First-principles data

Compound, Symmetry, Method, Volume [Å³/atom]
Ag2BeSiSe2S2, C2, r²SCAN+rVV10, 20.3
Ga3CrO6, P21/m, r²SCAN+U, 10.5
triclinic CsK4NaIn2NHS5, P1, r²SCAN+rVV10, 26.8
CaPdO2, P4/mmm, r²SCAN+rVV10, 12.5
orthorhombic ScTi3Ru6Si2, Immm, r2SCAN meta-GGA, 13.9
Bi8Ge6O23(O2), P1, HSE06 hybrid DFT, 15.7
tetragonal KIrO4, I4_1/a, r2SCAN meta-GGA, 17.0
tetragonal Ba2Ru2Cu4As5, I4/mmm, r2SCAN meta-GGA, 19.9
CoGe3, Cmmm, r2SCAN meta-GGA, 16.0
MgIn8, Immm, r²SCAN+rVV10, 24.9
orthorhombic RbTaTeO6, Imma, HSE06 hybrid DFT, 15.1
orthorhombic BeZrF6, Pnma, GGA-PBEsol, 13.0
Mn4(OH)9F7·H2O, P1, r²SCAN+rVV10, 9.5
hexagonal Mg2Ru, P-62m, r2SCAN meta-GGA, 16.3
cubic Zn3N2, Ia-3, OFR2, 11.4
TiNbO3(PO4), Pc, HSEsol, 11.1